Computed values

## Cs2S2O3·H2O (C2/m)
r²SCAN results
vibrational Helmholtz free energy at 50 K: 109 meV per atom
vibrational Helmholtz free energy at 100 K: 105 meV per atom
vibrational Helmholtz free energy at 200 K: 88 meV per atom
vibrational Helmholtz free energy at 298 K: 64 meV per atom
vibrational Helmholtz free energy at 600 K: -43 meV per atom
vibrational Helmholtz free energy at 1000 K: -235 meV per atom

## Na2MnS2O8 (C2/c)
r2SCAN+U and HSE06 results
static k value: 7.5